Computed values

DFT (r2SCAN) run on Er₃Cu₄Sn₄ [No. 12] finished: ε2^inter(3 eV) = 18, ε2^inter(5 eV) = 8.3
DFT (r2SCAN) run on Rb₄Np₃PuO₁₂ [No. 69] finished: hole mass along the b-axis = 14 m₀, hole effective mass along the c axis = 14 m₀